Relaxed structures from a DFT study of these cases:
- the sublimation Hf2(C7H17N2O)2(OiPr)6(s) → Hf2(C7H17N2O)2(OiPr)6(g) (C7H17N2O has SMILES CN(C)CC([O-])CN(C)C); molecular crystal, hypothetical packing copied from the Zr analogue, an ordered model of a disordered crystal
- the sublimation 1/2 Hf2(C7H17N2O)2(OiPr)6(s) → HfC16H38N2O4(g) (C7H17N2O has SMILES CN(C)CC([O-])CN(C)C); molecular crystal, hypothetical packing copied from the Zr analogue, an ordered model of a disordered crystal
- solid Hf2(C7H17N2O)2(OiPr)6 (C7H17N2O has SMILES CN(C)CC([O-])CN(C)C); molecular crystal, hypothetical packing copied from the Zr analogue, an ordered model of a disordered crystal
- gaseous Hf2(C7H17N2O)2(OiPr)6 (C7H17N2O has SMILES CN(C)CC([O-])CN(C)C); hypothetical packing copied from the Zr analogue, an ordered model of a disordered crystal
- gaseous HfC16H38N2O4, the monomer of Hf2(C7H17N2O)2(OiPr)6 (C7H17N2O has SMILES CN(C)CC([O-])CN(C)C); hypothetical packing copied from the Zr analogue, an ordered model of a disordered crystal

They can include metastable forms, forms that only their symmetry keeps from distorting, and reference structures, such as a clean host or a free molecule. Many lattices were held, and may come from another functional.

The crystal (HfC16H38N2O4), relaxed in rev-vdW-DF2 with the lattice free:
{"group": "C2/c", "cell": {"a": 21.56, "b": 12.28, "c": 32.082, "beta": 101.22}, "sites": [["C", "8f", 0.0015, 0.0699, 0.8965], ["C", "8f", 0.0024, 0.3309, 0.4482], ["C", "8f", 0.0031, 0.0705, 0.9444], ["C", "8f", 0.0042, 0.2183, 0.1934], ["C", "8f", 0.0427, 0.4042, 0.8753], ["C", "8f", 0.0543, 0.4385, 0.8003], ["C", "8f", 0.0547, 0.0008, 0.3859], ["C", "8f", 0.0694, 0.3412, 0.0032], ["C", "8f", 0.075, 0.207, 0.722], ["C", "8f", 0.0752, 0.2393, 0.1986], ["C", "8f", 0.0859, 0.39, 0.843], ["C", "8f", 0.0871, 0.2073, 0.0603], ["C", "8f", 0.0879, 0.353, 0.183], ["C", "8f", 0.0938, 0.4061, 0.5635], ["C", "8f", 0.0974, 0.042, 0.7698], ["C", "8f", 0.1241, 0.1223, 0.7414], ["C", "8f", 0.1389, 0.333, 0.4006], ["C", "8f", 0.1409, 0.2515, 0.603], ["C", "8f", 0.1519, 0.2087, 0.0901], ["C", "8f", 0.1564, 0.4325, 0.6332], ["C", "8f", 0.1635, 0.3174, 0.331], ["C", "8f", 0.1686, 0.0579, 0.5087], ["C", "8f", 0.1828, 0.2484, 0.9264], ["C", "8f", 0.2016, 0.2006, 0.6279], ["C", "8f", 0.2032, 0.4851, 0.7545], ["C", "8f", 0.2048, 0.2524, 0.0698], ["C", "8f", 0.2237, 0.1986, 0.8645], ["C", "8f", 0.2242, 0.4483, 0.5122], ["C", "8f", 0.2256, 0.3869, 0.7825], ["C", "8f", 0.232, 0.0016, 0.0139], ["C", "8f", 0.2366, 0.1902, 0.2404], ["C", "8f", 0.2423, 0.2726, 0.3928], ["H", "8f", 0.0005, 0.3549, 0.6341], ["H", "8f", 0.0033, 0.0127, 0.0443], ["H", "8f", 0.0048, 0.1362, 0.2954], ["H", "8f", 0.0055, 0.3158, 0.4148], ["H", "8f", 0.0087, 0.155, 0.8863], ["H", "8f", 0.0089, 0.3975, 0.7885], ["H", "8f", 0.0174, 0.4154, 0.4561], ["H", "8f", 0.018, 0.2781, 0.2884], ["H", "8f", 0.0185, 0.2246, 0.3404], ["H", "8f", 0.0281, 0.4899, 0.8768], ["H", "8f", 0.0349, 0.1663, 0.7012], ["H", "8f", 0.0349, 0.122, 0.5477], ["H", "8f", 0.0365, 0.2753, 0.4686], ["H", "8f", 0.0402, 0.2875, 0.9791], ["H", "8f", 0.0444, 0.4743, 0.3039], ["H", "8f", 0.0479, 0.3896, 0.5733], ["H", "8f", 0.0489, 0.1015, 0.9618], ["H", "8f", 0.0504, 0.0846, 0.3974], ["H", "8f", 0.0522, 0.0042, 0.3514], ["H", "8f", 0.0547, 0.1671, 0.0782], ["H", "8f", 0.0549, 0.4261, 0.9955], ["H", "8f", 0.0571, 0.252, 0.747], ["H", "8f", 0.0576, 0.0036, 0.2507], ["H", "8f", 0.0658, 0.3621, 0.1491], ["H", "8f", 0.0664, 0.3792, 0.9074], ["H", "8f", 0.0687, 0.4166, 0.2012], ["H", "8f", 0.08, 0.085, 0.7955], ["H", "8f", 0.0844, 0.4297, 0.7765], ["H", "8f", 0.0897, 0.1536, 0.0328], ["H", "8f", 0.0915, 0.3008, 0.8381], ["H", "8f", 0.093, 0.3651, 0.5328], ["H", "8f", 0.0959, 0.2657, 0.7026], ["H", "8f", 0.0968, 0.234, 0.2331], ["H", "8f", 0.0978, 0.4946, 0.5594], ["H", "8f", 0.0992, 0.3863, 0.3871], ["H", "8f", 0.1015, 0.2355, 0.6201], ["H", "8f", 0.1015, 0.0314, 0.9011], ["H", "8f", 0.1171, 0.422, 0.651], ["H", "8f", 0.1191, 0.333, 0.0001], ["H", "8f", 0.1223, 0.2473, 0.3994], ["H", "8f", 0.1238, 0.3715, 0.3187], ["H", "8f", 0.1292, 0.2087, 0.5722], ["H", "8f", 0.1339, 0.017, 0.2842], ["H", "8f", 0.1363, 0.2571, 0.9055], ["H", "8f", 0.139, 0.3671, 0.1863], ["H", "8f", 0.1396, 0.0232, 0.5301], ["H", "8f", 0.1424, 0.0523, 0.4756], ["H", "8f", 0.1468, 0.2317, 0.3285], ["H", "8f", 0.1473, 0.2594, 0.118], ["H", "8f", 0.1571, 0.357, 0.4336], ["H", "8f", 0.1585, 0.4807, 0.125], ["H", "8f", 0.1646, 0.1655, 0.7615], ["H", "8f", 0.1723, 0.4622, 0.2692], ["H", "8f", 0.1759, 0.4578, 0.7236], ["H", "8f", 0.1765, 0.145, 0.5165], ["H", "8f", 0.1775, 0.2161, 0.8443], ["H", "8f", 0.178, 0.4898, 0.5068], ["H", "8f", 0.1834, 0.3428, 0.7887], ["H", "8f", 0.1866, 0.3072, 0.9526], ["H", "8f", 0.187, 0.1644, 0.9394], ["H", "8f", 0.1958, 0.1473, 0.2487], ["H", "8f", 0.1995, 0.341, 0.0634], ["H", "8f", 0.1999, 0.3274, 0.3117], ["H", "8f", 0.201, 0.4111, 0.6549], ["H", "8f", 0.2042, 0.2096, 0.0395], ["H", "8f", 0.21, 0.2305, 0.6611], ["H", "8f", 0.216, 0.362, 0.503], ["H", "8f", 0.2187, 0.2608, 0.2205], ["H", "8f", 0.2223, 0.0862, 0.0017], ["H", "8f", 0.2251, 0.1118, 0.8742], ["H", "8f", 0.2278, 0.1862, 0.3879], ["H", "8f", 0.2331, 0.2792, 0.7302], ["H", "8f", 0.2394, 0.286, 0.154], ["H", "8f", 0.2442, 0.4669, 0.2493], ["H", "8f", 0.2443, 0.4505, 0.5465], ["H", "8f", 0.2444, 0.2129, 0.5727], ["Hf", "8f", 0.1367, 0.0243, 0.1579], ["Hf", "8f", 0.2357, 0.4658, 0.882], ["N", "8f", 0.0626, 0.3156, 0.0465], ["N", "8f", 0.1477, 0.3674, 0.5946], ["N", "8f", 0.1892, 0.346, 0.3757], ["N", "8f", 0.2331, 0.2705, 0.9023], ["O", "8f", 0.0573, 0.0333, 0.6257], ["O", "8f", 0.1032, 0.1601, 0.1767], ["O", "8f", 0.1459, 0.4364, 0.8578], ["O", "8f", 0.1466, 0.0664, 0.7092], ["O", "8f", 0.1676, 0.0999, 0.103], ["O", "8f", 0.196, 0.0857, 0.6282], ["O", "8f", 0.2381, 0.4918, 0.9429], ["O", "8f", 0.2381, 0.0806, 0.1771]]}

A free molecule (32 C, 76 H, 2 Hf, 4 N and 8 O atoms), relaxed in rev-vdW-DF2:
122
pbc="F F F"
H -1.162 4.197 -3.406
H -1.027 5.538 -2.23
H -2.518 5.331 -3.208
H -3.593 4.057 0.012
H -3.881 5.275 -1.259
H -2.481 5.457 -0.154
H 3.091 -2.121 3.854
H 2.443 -1.043 5.131
H 4.205 -1.367 5.018
H 4.045 1.956 3.599
H 4.763 0.928 4.871
H 3.047 1.436 4.996
H -3.376 -3.118 2.729
H -3.662 -1.547 3.527
H -3.398 -3.018 4.514
H -0.101 -1.14 4.744
H -1.42 -1.84 5.728
H -1.711 -0.374 4.739
H 0.535 4.233 3.432
H 1.202 3.084 2.235
H -0.275 4.006 1.854
H -2.513 2.089 4.212
H -2.482 3.39 2.994
H -1.729 3.65 4.596
H -4.609 0.253 -1.526
H -4.482 1.912 -0.885
H -5.998 0.983 -0.677
H -4.401 0.831 2.757
H -5.892 1.302 1.888
H -4.391 2.257 1.689
H 1.764 2.49 -0.233
H 3.461 2.056 0.114
H 3.094 3.608 -0.687
H 4.745 2.81 -2.619
H 4.386 1.264 -3.441
H 4.976 1.268 -1.754
H 2.672 -1.941 -4.777
H 2.303 -3.515 -5.543
H 3.264 -3.455 -4.047
H -0.037 -4.645 -2.744
H 1.724 -4.943 -2.746
H 0.778 -5.194 -4.234
H -0.022 -4.219 -0.276
H -1.671 -4.886 -0.209
H -1.138 -3.695 1.022
H -3.32 -2.438 0.323
H -3.609 -3.557 -1.043
H -3.452 -1.8 -1.331
H -1.64 2.94 0.07
H -0.326 3.571 -0.945
H 2.473 1.134 2.158
H 1.392 0.318 3.316
H -1.055 -3.172 3.644
H -0.022 1.91 4.092
H -4.81 -0.654 0.788
H 2.313 2.463 -2.706
H 0.285 -2.802 -4.407
H -1.377 -3.077 -1.971
H -2.211 1.236 -1.566
H 1.711 -1.822 2.156
H 1.515 0.714 -4.326
H 0.727 -0.786 -4.885
H 0.031 0.796 -5.348
H -2.085 -0.08 -4.404
H -2.134 -0.552 -2.668
H -1.262 -1.573 -3.836
H 2.278 -3.858 -0.921
H 1.702 -3.299 0.67
H 3.412 -3.813 0.477
H 3.783 -2.547 -2.208
H 4.94 -2.458 -0.833
H 4.328 -0.955 -1.622
H -1.3 2.045 -3.71
H 0.334 2.2 -2.981
H 3.715 -0.198 0.482
H 4.078 -1.692 1.395
O -1.242 -1.57 2.378
O -0.83 1.382 2.285
O -2.974 0.238 0.601
O 2.34 0.562 -1.918
O 1.177 -2.253 -2.63
N -2.318 3.926 -1.657
N 3.49 -0.07 3.53
O -0.866 -1.615 -0.622
O -0.339 0.917 -0.717
O 1.045 -0.46 0.758
C -1.725 4.787 -2.671
C -3.101 4.719 -0.716
C 3.293 -1.203 4.425
C 3.85 1.121 4.288
C -3.1 -2.493 3.592
C -1.183 -1.341 4.774
C 0.273 3.491 2.66
C -1.906 2.908 3.8
C -4.898 0.91 -0.691
C -4.795 1.239 1.813
C 2.795 2.549 -0.613
C 4.336 1.797 -2.479
C 2.418 -2.993 -4.58
C 0.881 -4.556 -3.342
C -1.067 -3.979 -0.04
C -3.078 -2.642 -0.731
C -1.329 3.087 -0.976
C 2.312 0.189 2.702
C -1.598 -2.203 3.582
C -0.585 2.371 3.249
C -4.374 0.359 0.637
C 2.895 1.858 -1.973
C 1.134 -3.104 -3.751
C -1.574 -2.828 -0.909
C -1.196 1.674 -1.563
C 2.053 -0.894 1.651
C 0.549 0.238 -4.543
C -1.515 -0.538 -3.572
C 2.558 -3.306 -0.016
C 4.068 -1.975 -1.317
C -0.604 1.623 -2.958
C 3.298 -1.162 0.816
N -0.272 0.221 -3.316
N 2.922 -1.927 -0.392
Hf -1.11 -0.116 1.074
Hf 0.949 -0.729 -1.38

A free molecule (32 C, 76 H, 2 Hf, 4 N and 8 O atoms), relaxed in rev-vdW-DF2:
122
pbc="F F F"
H -4.435 -0.36 -3.265
H -5.689 -0.135 -2.01
H -5.743 -1.554 -3.107
H -5.732 -1.755 -0.06
H -4.506 -3.066 -0.057
H -5.803 -3.067 -1.28
H 2.505 2.652 3.955
H 1.384 2.044 5.213
H 1.844 3.779 5.163
H -1.485 3.933 3.761
H -0.395 4.53 5.045
H -1.036 2.856 5.124
H 0.612 -3.495 3.915
H 2.23 -4.053 4.442
H 1.715 -4.268 2.742
H 2.576 -0.271 4.146
H 2.699 -1.629 5.302
H 1.094 -1.094 4.709
H -3.245 -1.581 4.952
H -1.756 -2.405 4.404
H -1.688 -0.699 4.929
H -3.456 0.666 1.881
H -2.762 1.113 3.464
H -4.316 0.231 3.389
H -0.924 -4.541 -1.763
H -2.531 -4.163 -1.089
H -1.858 -5.814 -0.932
H -1.392 -4.335 2.532
H -2.118 -5.712 1.65
H -2.817 -4.072 1.492
H -1.62 3.676 0.412
H -3.226 3.54 -0.354
H -2.263 2.064 -0.01
H -2.275 5.202 -2.211
H -0.813 4.701 -3.111
H -0.69 5.181 -1.394
H 2.07 2.728 -4.69
H 3.55 2.226 -5.561
H 3.677 3.074 -4.001
H 4.493 -0.442 -2.999
H 5.005 1.264 -2.874
H 5.082 0.425 -4.444
H 4.142 -0.536 -0.574
H 4.631 -2.246 -0.643
H 3.577 -1.671 0.689
H 2.035 -3.635 -0.021
H 3.028 -3.99 -1.467
H 1.289 -3.611 -1.636
H -3.116 -1.299 0.094
H -3.599 0.172 -0.778
H -0.801 2.347 2.265
H -0.068 1.168 3.376
H 3.303 -2.345 2.976
H -3.179 -1.766 2.462
H -0.028 -4.94 0.529
H -2.247 2.756 -2.451
H 2.636 0.233 -4.529
H 2.774 -1.674 -2.27
H -1.567 -1.947 -1.658
H 2.084 1.352 2.206
H -0.692 1.879 -4.183
H 0.669 0.955 -4.875
H -1.009 0.499 -5.299
H -0.377 -1.772 -4.558
H 0.164 -2.018 -2.858
H 1.236 -1.194 -4.015
H 4.078 1.83 -0.932
H 3.477 1.198 0.622
H 4.198 2.842 0.552
H 2.936 3.556 -2.079
H 3.024 4.621 -0.633
H 1.439 4.255 -1.413
H -2.345 -0.787 -3.689
H -2.254 0.797 -2.845
H 0.643 3.585 0.664
H 2.19 3.734 1.547
O 1.546 -1.694 2.144
O -1.34 -0.872 2.277
O -0.613 -2.981 0.39
O -0.336 2.492 -1.734
O 2.282 1.052 -2.669
N -4.259 -1.683 -1.625
N 0.491 3.222 3.658
O 1.454 -1.065 -0.818
O -0.971 -0.198 -0.7
O 0.671 0.867 0.787
C -5.068 -0.893 -2.543
C -5.117 -2.424 -0.707
C 1.608 2.904 4.539
C -0.663 3.652 4.436
C 1.667 -3.595 3.612
C 2.149 -1.246 4.427
C -2.3 -1.449 4.4
C -3.323 0.334 2.922
C -1.607 -4.741 -0.923
C -1.876 -4.638 1.592
C -2.21 3.115 -0.333
C -1.319 4.66 -2.134
C 3.089 2.333 -4.566
C 4.496 0.527 -3.516
C 3.806 -1.563 -0.383
C 2.204 -3.37 -1.076
C -3.26 -0.881 -0.914
C 0.133 2.096 2.794
C 2.232 -2.221 3.252
C -2.558 -0.99 2.965
C -0.959 -4.343 0.404
C -1.551 3.21 -1.709
C 3.072 0.987 -3.834
C 2.56 -1.891 -1.204
C -1.868 -0.887 -1.562
C 1.187 1.794 1.725
C -0.354 0.881 -4.492
C 0.19 -1.333 -3.713
C 3.58 2.1 0.006
C 2.424 3.85 -1.156
C -1.803 -0.206 -2.916
C 1.563 3.048 0.945
N -0.387 -0.027 -3.327
N 2.252 2.661 -0.305
Hf 0.057 -1.236 0.962
Hf 0.794 0.917 -1.365

A free molecule (16 C, 38 H, 1 Hf, 2 N and 4 O atoms), relaxed in rev-vdW-DF2:
61
pbc="F F F"
H -1.946 0.642 4.386
H -3.344 1.732 4.12
H -2.048 2.176 5.28
H -1.17 4.305 2.5
H -1.572 4.237 4.237
H -2.861 4.002 3.014
H 0.228 3.026 -1.399
H 1.601 3.359 -0.303
H 1.604 4.016 -1.966
H 3.896 2.821 -2.418
H 4.016 1.067 -2.098
H 3.864 2.214 -0.738
H 3.077 -3.273 -2.17
H 2.499 -4.934 -2.487
H 2.776 -4.387 -0.808
H -0.993 -4.267 -1.118
H 0.348 -4.977 -0.177
H 0.031 -5.538 -1.845
H -2.731 -2.265 -2.831
H -3.952 -1.083 -3.383
H -3.324 -1.008 -1.707
H -2.596 1.429 -2.046
H -3.207 1.407 -3.729
H -1.504 1.838 -3.403
H -1.218 2.43 1.198
H -2.778 1.714 1.691
H 1.721 1.685 -2.881
H 0.64 -3.277 -2.723
H -1.666 -0.507 -4.247
H -1.599 -0.328 2.458
H 1.193 -2.837 1.674
H -0.408 -2.147 2.025
H 0.906 -1.991 3.243
H 3.033 -1.457 1.102
H 2.892 -0.618 2.685
H 2.879 0.322 1.145
H 0.875 1.331 1.724
H 0.587 0.437 3.246
O 1.61 0.78 -1.034
O 0.928 -2.447 -0.854
O -0.786 -0.513 -2.398
O -1.223 -0.034 0.457
N -1.482 2.375 3.269
C -2.245 1.697 4.31
C -1.791 3.798 3.252
C 1.321 3.148 -1.349
C 3.541 2.004 -1.771
C 2.419 -4.075 -1.803
C 0.034 -4.656 -1.184
C -3.056 -1.217 -2.755
C -2.337 1.189 -3.09
C -1.694 1.779 1.952
C 2.022 1.88 -1.83
C 0.979 -3.579 -1.709
C -1.934 -0.28 -3.195
C -1.071 0.389 1.795
C 0.673 -2.003 2.16
C 2.564 -0.612 1.627
C 0.424 0.419 2.15
N 1.1 -0.74 1.525
Hf 0.254 -0.6 -0.775

A free molecule (16 C, 38 H, 1 Hf, 2 N and 4 O atoms), relaxed in rev-vdW-DF2:
61
pbc="F F F"
H 3.652 1.906 3.142
H 5.079 0.889 2.767
H 4.477 1.03 4.452
H 3.207 -2.238 3.597
H 4.201 -1.291 4.738
H 4.825 -1.647 3.094
H -3.981 -1.461 -0.487
H -2.766 -2.206 -1.564
H -3.824 -3.24 -0.557
H -1.686 -4.346 0.487
H -0.46 -3.282 1.235
H -0.669 -3.289 -0.538
H -0.521 3.495 -2.886
H -1.848 3.335 -4.072
H -0.868 1.905 -3.625
H -2.977 0.627 -2.937
H -4.008 2.027 -3.359
H -4.074 1.332 -1.714
H 2.399 -0.893 -2.378
H 2.33 -2.036 -3.757
H 1.623 -2.486 -2.177
H -0.673 -2.916 -3.237
H -0.024 -2.509 -4.851
H -1.444 -1.633 -4.212
H 2.273 -1.265 1.75
H 3.663 -0.337 1.121
H -2.75 -2.322 1.508
H -2.742 3.45 -1.742
H 0.624 -0.243 -4.029
H 2.376 1.766 1.379
H -1.024 3.461 0.944
H 0.709 3.094 0.811
H 0.017 3.503 2.419
H -2.545 1.906 1.895
H -1.624 1.957 3.438
H -1.949 0.385 2.617
H 0.306 -0.137 2.608
H 0.908 1.396 3.306
O -1.566 -0.979 0.519
O -1.579 1.928 -1.018
O -0.197 -0.489 -2.17
O 1.374 0.501 0.103
N 3.271 -0.171 3.224
C 4.163 0.968 3.399
C 3.91 -1.396 3.682
C -3.265 -2.291 -0.585
C -1.201 -3.359 0.425
C -1.324 2.833 -3.243
C -3.407 1.569 -2.557
C 1.783 -1.653 -2.881
C -0.481 -2.09 -3.94
C 2.812 -0.306 1.843
C -2.227 -2.233 0.533
C -2.288 2.504 -2.104
C 0.44 -1.057 -3.296
C 1.841 0.794 1.402
C -0.174 2.992 1.454
C -1.72 1.447 2.46
C 0.644 0.884 2.359
N -0.48 1.565 1.675
Hf -0.54 0.353 -0.468

A free molecule (16 C, 38 H, 1 Hf, 2 N and 4 O atoms), relaxed in rev-vdW-DF2:
61
pbc="F F F"
H -3.396 -0.249 -1.101
H -3.484 -1.484 -2.395
H -2.282 -0.135 -2.472
H -0.541 -1.752 -2.789
H -1.75 -3.081 -2.688
H -0.31 -3.065 -1.607
H 1.553 3.172 -2.477
H 1.9 1.724 -1.486
H 1.077 1.546 -3.058
H -0.908 3.976 -2.705
H -2.199 3.044 -1.896
H -1.355 2.354 -3.309
H 3.124 -0.487 2.495
H 4.059 0.984 2.895
H 3.725 0.57 1.187
H 1.272 3.368 1.869
H 2.618 2.864 0.812
H 2.938 3.317 2.513
H 3.152 -0.598 -2.545
H 4.331 -1.887 -2.161
H 3.956 -0.623 -0.952
H 3.301 -2.428 0.76
H 3.634 -3.734 -0.417
H 2.022 -3.601 0.351
H -1.969 -3.546 -0.167
H -3.516 -2.668 -0.291
H -0.067 2.965 -0.583
H 1.625 1.342 3.294
H 1.999 -2.743 -2.007
H -2.484 -2.811 2.044
H -0.78 1.522 2.976
H -0.941 -0.224 3.316
H -2.309 0.89 3.689
H -1.962 2.51 1.178
H -3.536 1.941 1.829
H -3.037 1.553 0.139
H -3.729 -0.539 0.911
H -3.417 -0.774 2.636
O -0.666 1.046 -1.068
O 1.048 0.768 1.416
O 1.354 -1.285 -0.724
O -0.771 -1.822 1.426
N -1.799 -1.653 -1.096
C -2.801 -0.837 -1.809
C -1.059 -2.439 -2.105
C 1.168 2.188 -2.165
C -1.224 2.965 -2.401
C 3.311 0.559 2.208
C 2.224 2.817 1.84
C 3.529 -1.255 -1.747
C 2.869 -3.028 -0.057
C -2.434 -2.551 -0.089
C -0.193 2.316 -1.479
C 2.012 1.36 2.251
C 2.395 -2.109 -1.182
C -2.151 -2.03 1.327
C -1.477 0.675 2.988
C -2.684 1.68 1.17
C -2.928 -0.708 1.646
N -2.006 0.455 1.623
Hf -0.031 -0.327 0.236
